First-principles data

Task: estimate the r2SCAN+rVV10 result for I-covered Al(110) at a coverage of 1.1 I atoms/nm², starting from the clean surface (0.90 nm² cell).
Answer: mean Bader charge before the modification (surface Al bonded to 1 I of the added atoms) -0.07 e, mean Bader charge after the modification (surface Al bonded to 1 I of the added atoms) 0.25 e, mean length of the intact back bonds to Al before the modification (surface Al bonded to 1 I of the added atoms) 2.790 Å and mean length of the intact back bonds to Al after the modification (surface Al bonded to 1 I of the added atoms) 2.803 Å

Task: estimate the r2SCAN+rVV10 result for amorphous Al$_{2}$O$_{3}$ with 9.9 oxygen atoms per nm² of its clean surface exchanged for fluorine at 2 F per O (1.11 nm² cell) (remark: a rebuilt layer, which a real surface needn't reach; one patch of a glass that a learned potential made; the slab may be too thin).
Answer: mean Bader charge before the modification (lifted surface Al bonded to 4 F of the added atoms) 2.58 e, mean Bader charge after the modification (lifted surface Al bonded to 4 F of the added atoms) 2.63 e, mean length of the intact back bonds to O before the modification (lifted surface Al bonded to 4 F of the added atoms) 1.760 Å and mean length of the intact back bonds to O after the modification (lifted surface Al bonded to 4 F of the added atoms) 1.802 Å

Q: What does r2SCAN+rVV10 give for 4H-SiC(0001), with one H on each top Si atom, after adsorbing 2.0 H per nm² (0.98 nm² cell) (remark: a rebuilt layer, which a real surface needn't reach; on the hexagonally stacked one of this polytype's two terraces)?
A: The mean Bader charge before the modification (surface Si bonded to 1 H of the added atoms) is 2.89 e, the mean Bader charge after the modification (surface Si bonded to 1 H of the added atoms) is 2.88 e, the mean length of the intact back bonds to C before the modification (surface Si bonded to 1 H of the added atoms) is 1.885 Å and the mean length of the intact back bonds to C after the modification (surface Si bonded to 1 H of the added atoms) is 1.860 Å.

Task: estimate the r2SCAN+rVV10 result for anatase TiO$_{2}$(001) with 4.7 terminal OH nm⁻², after Br substitution of 0.8 OH nm⁻² (1.28 nm² cell) (remark: a rebuilt layer, which a real surface needn't reach).
Answer: mean Bader charge before the modification (surface Ti bonded to 1 Br of the added atoms) 2.31 e, mean Bader charge after the modification (surface Ti bonded to 1 Br of the added atoms) 2.24 e, mean length of the intact back bonds to O before the modification (surface Ti bonded to 1 Br of the added atoms) 1.977 Å and mean length of the intact back bonds to O after the modification (surface Ti bonded to 1 Br of the added atoms) 1.954 Å

Task: estimate the r2SCAN+rVV10 result for H-covered TiN(100) at a coverage of 16.8 H atoms/nm², starting from the clean surface (0.71 nm² cell) (remark: a rebuilt layer, which a real surface needn't reach).
Answer: mean Bader charge before the modification (surface Ti bonded to 1 H of the added atoms) 1.82 e, mean Bader charge after the modification (surface Ti bonded to 1 H of the added atoms) 1.80 e, mean length of the intact back bonds to N before the modification (surface Ti bonded to 1 H of the added atoms) 2.100 Å and mean length of the intact back bonds to N after the modification (surface Ti bonded to 1 H of the added atoms) 2.112 Å

Task: estimate the r2SCAN+rVV10 result for initially bare a-HfO$_{2}$ with 2.5 HCl adsorbed per nm² (1.20 nm² cell) (remark: a rebuilt layer, which a real surface needn't reach; one patch of a glass that a learned potential made).
Answer: mean Bader charge before the modification (surface Hf bonded to 1 Cl of the added atoms) 2.66 e, mean Bader charge after the modification (surface Hf bonded to 1 Cl of the added atoms) 2.69 e, mean length of the intact back bonds to O before the modification (surface Hf bonded to 1 Cl of the added atoms) 2.084 Å and mean length of the intact back bonds to O after the modification (surface Hf bonded to 1 Cl of the added atoms) 2.131 Å

Task: estimate the r2SCAN+rVV10 result for amorphous InGaZnO$_{4}$ with 6.0 oxygen atoms per nm² of its clean surface exchanged for bromine at 2 Br per O (1.16 nm² cell) (remark: a rebuilt layer, which a real surface needn't reach; one patch of a glass that a learned potential made).
Answer: mean Bader charge before the modification (surface Zn bonded to 1 Br of the added atoms) 1.30 e, mean Bader charge after the modification (surface Zn bonded to 1 Br of the added atoms) 1.28 e, mean length of the intact back bonds to O before the modification (surface Zn bonded to 1 Br of the added atoms) 1.905 Å and mean length of the intact back bonds to O after the modification (surface Zn bonded to 1 Br of the added atoms) 1.967 Å

Q: What does r2SCAN+rVV10 give for Cl/c-TaN(100) (cubic phase) with 15.6 Cl atoms nm⁻² adsorbed on the originally clean surface (0.77 nm² cell) (remark: a rebuilt layer, which a real surface needn't reach; r2SCAN+rVV10's magnetism here may be an artefact; the slab may be too thin; the starting surface has a lower form)?
A: The mean Bader charge before the modification (lifted surface Ta bonded to 1 Cl of the added atoms) is 1.65 e, the mean Bader charge after the modification (lifted surface Ta bonded to 1 Cl of the added atoms) is 2.15 e, the mean length of the intact back bonds to N before the modification (lifted surface Ta bonded to 1 Cl of the added atoms) is 2.233 Å and the mean length of the intact back bonds to N after the modification (lifted surface Ta bonded to 1 Cl of the added atoms) is 2.208 Å.

Task: estimate the r2SCAN+rVV10 result for initially bare Cu(111), after adsorbing 6.1 I per nm² (0.66 nm² cell).
Answer: mean Bader charge before the modification (surface Cu bonded to 1 I of the added atoms) -0.03 e, mean Bader charge after the modification (surface Cu bonded to 1 I of the added atoms) 0.08 e, mean length of the intact back bonds to Cu before the modification (surface Cu bonded to 1 I of the added atoms) 2.513 Å and mean length of the intact back bonds to Cu after the modification (surface Cu bonded to 1 I of the added atoms) 2.512 Å

Q: What does r2SCAN+rVV10 give for hydroxylated monoclinic ZrO$_{2}$($\bar{1}$11) with a bridging OH coverage of 4.5 per nm², in which 3.0 OH per nm² have been replaced by Br (1.33 nm² cell)?
A: The mean Bader charge before the modification (surface Zr bonded to 1 Br of the added atoms) is 2.68 e, the mean Bader charge after the modification (surface Zr bonded to 1 Br of the added atoms) is 2.64 e, the mean length of the intact back bonds to O before the modification (surface Zr bonded to 1 Br of the added atoms) is 2.174 Å and the mean length of the intact back bonds to O after the modification (surface Zr bonded to 1 Br of the added atoms) is 2.156 Å.

Task: estimate the r2SCAN+rVV10 result for single-layer MoS$_{2}$ with 5.7 adsorbed O atoms per nm² (1.40 nm² cell) (remark: a rebuilt layer, which a real surface needn't reach).
Answer: mean Bader charge before the modification (lifted surface Mo bonded to 5 O of the added atoms) 1.33 e and mean Bader charge after the modification (lifted surface Mo bonded to 5 O of the added atoms) 2.65 e

Task: estimate the r2SCAN+rVV10 result for fluorinated rutile SnO2(110), with 4.7 terminal F and 4.7 bridging F per nm², after replacing 1.6 O per nm² by 2 F each (1.29 nm² cell) (remark: a rebuilt layer, which a real surface needn't reach; sensitive to the slab's thickness).
Answer: mean Bader charge before the modification (lifted surface Sn bonded to 2 F of the added atoms) 2.68 e, mean Bader charge after the modification (lifted surface Sn bonded to 2 F of the added atoms) 2.76 e, mean length of the intact back bonds to F, O before the modification (lifted surface Sn bonded to 2 F of the added atoms) 2.059 Å and mean length of the intact back bonds to F, O after the modification (lifted surface Sn bonded to 2 F of the added atoms) 2.058 Å